Calculated properties

At the G0W0@ωB97X-D3(BJ)//ωB97X-D3(BJ) level, gaseous GeCl3(NiPr2) (name: trichloro(diisopropylamino)germane) shows an electron binding energy of occupied level 13, numbered downward from the highest with degenerate levels taken together of 14.9 eV, an electron binding energy of occupied level 14, numbered downward from the highest with degenerate levels taken together of 15.3 eV, an electron binding energy of occupied level 15, numbered downward from the highest with degenerate levels taken together of 15.9 eV, an electron binding energy of occupied level 16, numbered downward from the highest with degenerate levels taken together of 16.8 eV, an electron binding energy of occupied level 17, numbered downward from the highest with degenerate levels taken together of 17.6 eV and an electron binding energy of occupied level 18, numbered downward from the highest with degenerate levels taken together of 19.2 eV. At the r2SCAN on r2SCAN+rVV10 geometries level, a surface Si atom (bonded to 3 Co and 2 Si, and to O of the adsorbate; 0.1 Å below the adsorbate-free surface's top heavy atom; one of 2 alike) beside intact adsorbed RuO4 on uncovered (111) face of CoSi2 with a terminal silicon–cobalt–silicon trilayer (coverage 0.91 per nm²) (remark: partly dissociated, with a bond stretched by over 18%; may be in another magnetic state; at best metastable, as a reacted form is lower; a bond of the surface opens) shows a Q_Bader of Si (ground state) of 1.12 e and a Bader charge on Si in the core-hole state, including the charge of the hole of 0.41 e. At the HSE06 + one-dimensional multiphonon theory level, Au on C's site in C (space group Fd-3m) (net spin 1 μB at charge +2 and 2 μB at charge +1) (remark: the spin is unsure; from an extrapolated curve; other routes probably dominate; such values missed their lab check badly, and real capture can be far faster) shows a direct MPE hole capture cross section at room temperature (initial charge +1) of 1.1e-20 cm², a direct MPE hole capture cross section at 150 K (initial charge +1) of 1.9e-22 cm², a direct MPE hole capture cross section at 450 K (initial charge +1) of 1.1e-19 cm², a Cp (300 K, direct multiphonon capture, defect charge q = +1 before capture) of 1.6e-13 cm³/s and an Ea(σp) near 300 K, q = +1 before capture of 0.15 eV. According to DFT (r2SCAN), the Zr_Hf-S_O associate in baddeleyite-type hafnium oxide (charge 0, on the O site with 3 Hf at 2.04 to 2.14 Å, atom: S with 4 Hf at 2.37 to 3.18 Å, 1 Zr at 2.55 Å and 8 O at 2.68 to 3.00 Å, part of the defect) has a QTAIM atomic charge of S in the ground state of -1.11 e. According to RPBE on rescaled r2SCAN geometries, cleavage along a (111) plane doped with Zr at Ir sites in iridium (space group Fm-3m, #225) (3.91 Zr per nm² or 1 per 4 primitive cells of the plane, neutral cell, cut between atomic planes 2.22 Å apart) (remark: not checked against measurements) has a change in rigid work of separation per Zr atom relative to the pure crystal of 0.06 eV, a maximum traction under rigid separation (estimated at the r2SCAN peak-traction opening) of 35.1 GPa and a relative change in maximum cleavage stress with respect to the pristine crystal, estimated at the separation where the r²SCAN traction peaks of -5.9 %. According to LAK on r2SCAN geometries, the O atom (of those within 4 Å) whose 1s level changes most at an O vacancy holding one H (charge +1) in amorphous oxide of In and Ga in the atomic ratio 3:1 (remark: such values missed their lab check; a learned potential made the glass; some sites aren't minima in HSE06; some sites include a lasting rearrangement of the glass) has an average magnitude of C_Q = e²qQ/h for ¹⁷O across 24 sites of 3.16 MHz, a minimum absolute nuclear quadrupole coupling constant C_Q of oxygen-17 among 24 sites of 0.87 MHz, a max abs(C_Q) of ¹⁷O over 24 sites of 6.37 MHz, a site-to-site variation in the absolute ¹⁷O quadrupole coupling constant C_Q (1σ, 24 sites) of 1.50 MHz, an absolute value of C_Q(¹⁷O), averaged over the 4 sites with 2 In + 1 Ga coordination of 4.43 MHz and a mean magnitude of the nuclear quadrupole coupling constant C_Q of ¹⁷O over the 4 sites bonded to 3 In of 4.79 MHz. At the level of a mean-field microkinetic model on optB88-vdW//rev-vdW-DF2 (worse than guessing on published processes), thermal ALD of Ni on Ni(111) from Ni(tmeda)Cl2, then SiH4 (doses: 10 Pa for 2 s then 100 Pa for 10 s, with 5 s purges, tmeda: tetramethylethylenediamine) (remark: this model missed its lab check; the model has no sink for the precursor's carbon, so any that stays limits growth; some by-products' volatility is assumed; self-limited growth, with solid Si3N4 favoured; the cycles swing, perhaps falsely, and their mean is taken) shows a net Ni deposition per ALD cycle at 100 °C of 0.29 atoms/nm². According to hybrid DFT (HSE06), the Ca_Ga-As_N associate in gallium nitride (charge +2, spin 1/2, about C1 symmetry, nucleus: N with 3 Ga at 1.89 to 1.94 Å and 1 Ca at 2.17 Å, 3.13 Å from the atom with the most spin) has an isotropic ¹⁴N hfcc of 8.90 MHz, an axial part b of the ¹⁴N hyperfine interaction (A∥ = a_iso + 2b) of 4.24 MHz, a ¹⁴N nuclear quadrupole coupling constant of -2.41 MHz, an electric field gradient asymmetry parameter of 0.15, a site spin magnetisation (Voronoi-cell integration) of 0.081 electrons and a site-projected net spin of s character (PAW sphere) of 0.004 electrons. According to ωB97X-D3(BJ), an intermediate of the gas-phase ligand exchange PtH(CH3)(cod) + SiH4 → PtH2(cod) + SiH3CH3 (singlet, whose only reacting bonds are the old Pt-C and the new Pt-H; cod: 1,5-cyclooctadiene) has a separation of the silicon and carbon atoms between which the reaction forms a bond of 3.06 Å and a Mayer bond order for the silicon–carbon bond established in the course of the reaction of 0.04. According to ωB97M-V/SMD//B3LYP-D4, the Si–H bond-breaking reaction of SiH2(OH)-H with water in the aqueous phase (3 further explicit waters, in pure water, associative path) (remark: this method missed its lab check) has a relative electronic energy of the pre-reactive complex (separated reactants set to zero) of -21.4 kJ/mol, a relative electronic energy of TS1 (Si–O formation and 2 H transfers, separated reactants taken as zero) of 50.2 kJ/mol, an adduct-intermediate electronic energy measured from the reactants at infinite separation of 49.5 kJ/mol, a relative electronic energy of TS2 (Si–H scission with H transfer, separated reactants = 0) of 64.6 kJ/mol and a ΔE_elec of the product complex vs. separated reactants of -89.7 kJ/mol. At the HSE06 on r2SCAN geometries level, an O atom (bonded to 2 Ga and 1 Zn; to 1 In, 2 Ga and 1 Zn without the defect; 2.62 Å from the defect) at interstitial H (charge -1; as a hydroxyl; nearest metals Ga at 2.5 Å, Zn at 2.7 Å, In at 2.7 Å, Ga at 3.0 Å and In at 3.0 Å) in non-crystalline In–Ga–Zn oxide with [In]:[Ga]:[Zn] = 1:4:1 (remark: such values missed their lab check; a learned potential made the glass; it may ionize in a larger cell; metals trap two of the electrons, and in HSE06 such forms are almost never as stable as charge +1; includes a lasting rearrangement of the glass) shows a ¹⁷O quadrupole coupling constant (C_Q) of 5.83 MHz. According to r2SCAN+rVV10, initially bare rutile SnO2(110), after adsorbing 3.1 HF per nm² (1.29 nm² cell) (remark: sensitive to the slab's thickness) has an E_vac(modified) − E_vac(unmodified), each relative to the potential deep in the slab of 0.15 eV. According to DFT (r2SCAN), K_Hf in HZO (space group P21, #4) (an ordered alloy) has a QTAIM charge of the K atom with the defect in the +2 charge state of 0.84 e, a QTAIM charge of the K atom with the defect in the +1 charge state of 0.83 e, a QTAIM charge of the K atom with the defect in the -1 charge state of 0.82 e and a QTAIM charge of the K atom with the defect in the -3 charge state of 0.79 e. According to rev-vdW-DF2, an ordered monolayer of the phosphonic acid C8H19O3P (R-PO(OH)2 → RPO3H* + ½ H2, R = octyl) on bare Ti(0001) (3.37 molecules per nm², 1 per cell) (remark: this kind of calculation missed its lab check; r2SCAN+rVV10's magnetism here may be an artefact; such changes were mostly too negative; a packing that reacted further is lower, so the layer may not last; without spin, though the layer may be magnetic) has a work function shift ΔΦ on coating of -1.87 eV. At the hybrid DFT (HSE06) level, a Si vacancy with added 4 H near the interface of SiO2 on 4H-SiC(11-20) (2.3 Å into the 4H-SiC from interface 1) (remark: one site in one model) shows a net spin magnetic moment in charge state 0 of 0.00 μB. According to DFT (PBEsol), mode I cleavage on (001) in FeNi (space group P4/mmm, #123) (L10 structure, cut between atomic planes 1.77 Å apart, with Ni outermost on one side and Fe on the other) has a number of broken bonds per unit area of 65.6 per nm² and a constrained (uniaxial-strain) modulus M normal to the plane of 341 GPa. According to r2SCAN + Kubo-Greenwood on PBEsol geometries, randomly distributed Al vacancies in trinickel aluminide (space group Pm-3m, #221) (5.8 per 100 lattice sites, or 23% of the Al sites, begun with parallel moments, atoms at rest, averaged over directions, two spin channels in parallel) (remark: spin mixing could raise it; spin-orbit coupling, which is left out, would probably raise it; any ferromagnetism of this host is weak, and may not be real; this functional tends to overestimate metals' moments) has an electrical resistivity in the T → 0 limit of 29.4 μΩ-cm and a residual resistivity per unit defect concentration of 5.1 μΩ cm per % of sites. According to harmonic transition-state theory on RPBE//rev-vdW-DF2, the reaction AlH(N(CH3)2)* → Al(N(CH3)2)* + H* on Al/Cu-terminated θ-CuAl2(101) has a log10(kf/s⁻¹) at 200 °C of 6.6, a log10(kf/s⁻¹) at 300 °C of 7.8, a log10(kf/s⁻¹) at 400 °C of 8.6 and a 300 °C reverse rate constant per site at unit coverages, log10(k/s⁻¹) of 6.9. At the r2SCAN-D4//ωB97X-D3(BJ) level, the exit-channel complex of the gas-phase RuCl4 + CH3 → RuCl3 + CH3Cl abstraction (doublet) (remark: not checked against measurements; a ground state's spin is unsure) shows an enthalpy change from the free reactants at 298 K of -87.9 kJ/mol. According to HSE06-D3(BJ) on r2SCAN+rVV10 geometries, the SnSe2/Ga2Se3 heterobilayer with polar α-In2Se3-type Ga2Se3 (1×1 on 1×1 cells, the polar layer strained to fit, the polar layer's dipole away from SnSe2, which lies on its sixfold side) (remark: not checked against measurements) has a ΔV (vacuum above minus vacuum below) of -1.302 V. According to DFT (r2SCAN), a Zn atom (with a share of the trapped electrons; neighbours O at 1.95 and 2.10 Å; nearest metal Zn at 2.48 Å; 1.43 Å from the defect) at an O vacancy (charge 0; the missing O was bonded to 1 Ga and 3 Zn; nearest metals Zn at 1.4 Å, Zn at 1.8 Å, Zn at 2.1 Å, Ga at 2.2 Å and Ga at 3.5 Å) in amorphous oxide of Ga and Zn in the atomic ratio 1:1 (remark: a learned potential made the glass) has a ns(defect) − ns(no defect) within the same atom's sphere of 0.13. At the transition-state theory with Eckart tunneling on r2SCAN-D4//ωB97X-D3(BJ) level, the gas-phase ligand exchange RuOF4 + TiCl4 → RuOClF3 + TiCl3F (remark: not checked against measurements) shows a log10 of the high-pressure-limit rate constant (cm³ molecule⁻¹ s⁻¹) at 100 °C of -15.1, a log10 of the high-pressure-limit rate constant (cm³ molecule⁻¹ s⁻¹) at 200 °C of -14.9, a log10 of the high-pressure-limit rate constant (cm³ molecule⁻¹ s⁻¹) at 300 °C of -14.8 and a log10 of the high-pressure-limit rate constant (cm³ molecule⁻¹ s⁻¹) at 400 °C of -14.7. According to DD-PBE0 on HSE06 geometries, Ca on Ga's site next to N on O's site in beta-Ga2O3 (space group C2/m) (charge +3, spin 1/2, on the O site with 3 Ga at a mean 1.91 Å and the Ga site with 6 O at a mean 2.00 Å, about C1 symmetry, nucleus: Ga with 4 O at 1.77 to 2.02 Å, 2.6 Å from the atom with the most spin) (remark: the isotropic part lacks core polarization) has an isotropic hyperfine parameter a(⁶⁹Ga) of 59.7 MHz and a ⁶⁹Ga anisotropic hyperfine parameter b (A∥ = a + 2b) of 5.60 MHz. According to RPBE, Rh diffusion along the (10-11)[1-210] symmetric tilt grain boundary in hcp Ru (remark: the same calculation in r2SCAN missed its lab check) has a diffusion activation energy along [1-210], including any defect formation of 3.53 eV, a diffusion activation energy along [10-1-2], including any defect formation of 4.06 eV, an activation energy in the easiest direction minus the bulk value of -1.27 eV and a segregation-corrected activation energy difference, Qgb + E_seg − Q_bulk (easiest direction) of -1.30 eV. According to HSE06 on r2SCAN+rVV10 geometries, N-substituted o-ZrO2 (Pca2₁, polar) with N on 3.12% of anion sites and compensating vacancies on 1.56% of O sites ((111) film at -2% biaxial strain, Zr32O61N2 cell, uniform polarization reversal with the polar and spacer layers swapping roles) has a calculated band gap (at the transition state) of 4.18 eV. According to r2SCAN+rVV10, a freestanding (001)-oriented ZrO2 thin film 6 cation layers thick, cut from the ferroelectric orthorhombic Pca2_1 phase (polar axis c, 1×2 cell, with 2 × (OH⁻ added on the positive face and H⁺ added on the negative face), doped with 1 Ge for Zr per 53 Å² cell, dopants in the outermost cation layer at the polarization's negative face) (remark: not checked against measurements) has a mean Δ bond vector, doped vs undoped, cation layer 1 from the positive end of the polarization of 0.00 Å, a mean Δ bond vector, doped vs undoped, cation layer 2 from the positive end of the polarization of 0.01 Å, a mean Δ bond vector, doped vs undoped, cation layer 3 from the positive end of the polarization of 0.02 Å, a mean Δ bond vector, doped vs undoped, cation layer 4 from the positive end of the polarization of 0.06 Å, a mean Δ bond vector, doped vs undoped, cation layer 5 from the positive end of the polarization of 0.23 Å and a mean Δ bond vector, doped vs undoped, cation layer 6 from the positive end of the polarization of 0.44 Å. According to r2SCAN ΔSCF on r2SCAN+rVV10 geometries, a surface Co atom (bonded to 9 Co, and to Zn of the adsorbate; level with the adsorbate-free surface's top heavy atom; one of 3 alike) beside the adsorbed product of the step ZnEt* → Zn* + Et* (earlier: ZnEt2 dissociates at its bond to Et) on bare Co(0001) (coverage 1.19 per nm²) (remark: its lab check passed, but had no case like this; the product may have lower forms; about the mean of a spin-split line) has a Co 2p3/2 relative binding energy (substrate line set to zero) of -0.05 eV, a Co 2p3/2 initial-state shift vs. the substrate line of -0.11 eV and a ΔBE_final(Co 2p3/2) vs. substrate peak of 0.06 eV. At the CCSD(T)//ωB97X-D3(BJ) level, gaseous MoO2Cl(NMe2) (name: chloro(dimethylamido)dioxomolybdenum) (remark: not checked against measurements) shows a vertical ionization energy of 9.68 eV, an adiabatic ionization energy (AIE) of 9.18 eV, a vertical electron affinity EA_v of 0.48 eV, an EA_ad of 1.56 eV and a vertical detachment energy of the anion of 2.44 eV. According to r2SCAN ΔSCF on r2SCAN+rVV10 geometries, a C atom (in C6H18HfN3; bonded to 3 H and N; one of 6 alike) of the adsorbed product of the step Hf(NMe2)4 → Hf(NMe2)3* + NMe2* on clean (10-10) surface of wurtzite ZnO (coverage 0.75 per nm²) (remark: not checked against measurements; the product may have lower forms) has a C 1s binding-energy shift relative to gas-phase Hf(NMe2)4 (C bonded to 3 H and N), averaged over 8 atoms of this kind of -0.11 eV, an initial-state effect on the C 1s CLBE shift, referenced to C bonded to 3 H and N in Hf(NMe2)4 vapor, mean over 8 such atoms of 0.94 eV and a screening contribution to the C 1s CLS relative to gas-phase TDMAHf (C bonded to 3 H and N, averaged over 8 such atoms) of -1.05 eV. According to r2SCAN+rVV10, polar o-phase HfO2 (Pca21, No. 29) with S at an anion-site fraction of 1.56% (stress-free, Hf32O63S cell, uniform polarization reversal with oxygen crossing the cation planes, through Pbcm) has a saddle-point volume per cation site of 32.65 Å³ and a calculated band gap (at the transition state) of 4.14 eV. According to r2SCAN+rVV10, the (010) surface of α-MoO3 with 3.1 HCl per nm² adsorbed on the clean surface (1.29 nm² cell) (remark: a rebuilt layer, which a real surface needn't reach; from a provisional projection; the slab may be too thin) has a mean ICOHP per Cl-Mo bond, added Cl with 1 Mo neighbors of -4.04 eV and an average Cl–Mo ICOBI of added Cl atoms coordinated to 1 Mo of 0.76. At the r2SCAN on PBEsol geometries level, Pd on Ag's site at the 1/2⟨110⟩ edge dislocation in Ag (space group Fm-3m) (Burgers vector 1/2⟨110⟩, line along ⟨112⟩, glide plane (111), one defect per 9.9 Å of line) (remark: this method missed its lab check) shows a defect–dislocation binding energy, positive for attraction of 0.03 eV.